{"formula": "TaO2Cl (tantalum dioxychloride)", "sg": "No. 123", "xc": "revPBE", "remark": "doubtful", "mean electron mass [electron masses]": 0.43}
{"formula": "AsGa3Sb2", "sg": "No. 156", "xc": "PET-OMAD-S (machine-learned potential)", "elastic constant C44 [GPa]": 24.56, "Poisson's ratio (Hill average)": 0.263, "Vickers hardness (empirical estimate) [GPa]": 4.435, "longitudinal speed of sound in a polycrystal [km/s]": 4.072, "transverse speed of sound in a polycrystal [km/s]": 2.311, "elastic Debye temperature [K]": 256.4}
{"formula": "Co3Pt2Ni3", "sg": "P4mm", "xc": "PBEsol", "density [g/cm³]": 13.20, "mean distance to the nearest neighbour [Å]": 2.534, "lattice constant a [Å]": 3.600, "lattice constant c [Å]": 7.213, "mean distance from the Co site to its 12 nearest neighbours [Å]": 2.541}
{"formula": "BaS (barium sulphide)", "sg": "No. 194", "case": "initially wurtzite", "xc": "r2SCAN", "energy relative to the rocksalt structure [meV/atom]": 136.6}
{"formula": "BaCaSn2O6", "sg": "P4/mmm", "xc": "PBE", "volume [Å³ per atom]": 14.0}
{"formula": "Heusler MnFe2Al", "sg": "Fm-3m", "xc": "PBEsol", "remark": "not the ground state", "density [g/cm³]": 7.320, "mean distance to the nearest neighbour [Å]": 2.425, "lattice constant a [Å]": 5.601, "mean distance from the Fe site to its 8 nearest neighbours [Å]": 2.425, "experiment": "a = 5.816 Å (L21, 298 K)"}
{"formula": "NbW", "sg": "No. 221", "xc": "LDA", "volume [Å³ per atom]": 16.2}
{"formula": "In2S (indium(I) sulfide)", "sg": "No. 224", "xc": "WC", "remark": "without LO-TO splitting", "top optical phonon [cm⁻¹]": 134}